Calculated properties

Calculations on the reaction MoO2Br2* + Si* → MoO2Br* + SiBr* on Si-terminated tetragonal MoSi2(112) precovered with 12.1 O per nm² (1.24 nm² cell) with rev-vdW-DF2 (remark: the layer has a lower arrangement that the search missed; the barrier may be too high, as the path starts above the reactants' lowest state; the saddle has no imaginary mode on a rigid slab; the surface itself rearranges; the layer rearranges into a higher form than its reference, and a lower one may exist; may include a further rebuilding of the surface) yield a Mo-Br bond length in the transition state (breaking bond) of 2.75 Å, a length of the forming Br-Si bond in the transition state of 3.48 Å, a q_ads(TS), net Bader charge of -2.24 e and a zero-point energy correction to the forward activation energy of 0.01 eV.